Calculated properties

PBEsol predicts that W₂MoN₃ (P-6m2) has a single-crystal elastic constant C33 of 730.3 GPa, a single-crystal elastic constant C44 of 106.0 GPa, a Poisson's ratio (Voigt–Reuss–Hill average) of 0.311, a speed of sound (longitudinal, polycrystalline) of 6.631 km/s, a vt (polycrystal) of 3.473 km/s and a Debye temperature (elastic) of 535.8 K.

r2SCAN gives B2 YRh (Pm-3m) (remark: doubtful: the k-mesh, or the interpolation on it, may be too coarse) an electronic density of states near the Fermi level (within about 0.4 eV) of 0.480 states/eV per atom.